According to DFT (r2SCAN), the (Mg_Al + V_Al) complex in theta-alumina in C2/m (remark: Mg_Al–v_Al can rearrange into a lower defect) has a metastable acceptor ionization energy (0/-) of -0.03 eV. According to hybrid DFT (HSE06), the (C_O + N_O) complex in m-zirconia (remark: a level of C_O–N_O may be missing) has a metastable acceptor ionization energy (0/-) of 3.56 eV, a metastable (0/-) charge transition level below the CBM of 1.65 eV, a metastable (-/2-) charge transition level above the VBM of 4.16 eV, a metastable (-/2-) charge transition level below the CBM of 1.05 eV, a metastable (2-/3-) charge transition level above the VBM of 3.05 eV and a metastable (2-/3-) charge transition level below the CBM of 2.16 eV. According to hybrid DFT (HSE06), the (N_O + Sr_Hf) complex in baddeleyite-type hafnium oxide (remark: N_O–Sr_Hf(0) has rearranged away from the named sites; the host may rearrange around N_O–Sr_Hf(0)) has a metastable (+/0) charge transition level above the VBM of 1.75 eV and a metastable donor ionization energy (+/0) of 3.93 eV. At the hybrid DFT (HSE06) level, the (La_Hf + Y_Zr) complex in HfZrO₄ (HZO) in Pc (ordered alloy) shows a metastable acceptor ionization energy (0/-) of 1.31 eV, a metastable (0/-) charge transition level below the CBM of 4.27 eV, a metastable (-/2-) charge transition level above the VBM of 0.82 eV and a metastable (-/2-) charge transition level below the CBM of 4.76 eV. At the hybrid DFT (HSE06) level, the (S_O + S_O) complex in β-gallium oxide shows a metastable (3+/2+) charge transition level above the VBM of 0.41 eV, a metastable (3+/2+) charge transition level below the CBM of 3.77 eV, a metastable (2+/+) charge transition level above the VBM of 2.43 eV, a metastable (2+/+) charge transition level below the CBM of 1.75 eV, a metastable (+/0) charge transition level above the VBM of 1.79 eV and a metastable donor ionization energy (+/0) of 2.39 eV. According to DFT (r2SCAN), the (Mg_In + Zn_In) complex in bixbyite indium oxide in Ia-3 has a metastable acceptor ionization energy (0/-) of 0.90 eV and a metastable (-/2-) charge transition level above the VBM of 0.95 eV.